First-principles data

Crystal  Symmetry  Case  Functional  Remark  Result
CsCl-type AuLi  -  under biaxial strain of +3% in the (111) plane, other dimensions fixed  PW91  -  density of electronic states g(E) within roughly 0.2 eV on either side of the Fermi level 0.226 states/eV per atom; average Fermi velocity 11.11 10⁵ m/s; energy difference ΔE with respect to the unstrained lattice 10.70 meV atom⁻¹; mean in-plane stress (negative in compression) 3.492 GPa
K2AuTlI6  P4/mmm  -  SevenNet-0 (machine-learned potential)  without LO-TO splitting  highest optical phonon frequency at Γ 160 cm-1
CFNaO<sub>3</sub>Zn  P-6m2  pressurized to 2 GPa  GW (G0W0@PBE)  -  calculated band gap E<sub>g</sub> 4.69 eV
MoSeTe<sub>3</sub>W  P3m1  -  rSCAN  doubtful: it includes the strain energy of another functional's geometry  formation enthalpy -0.28 eV per atom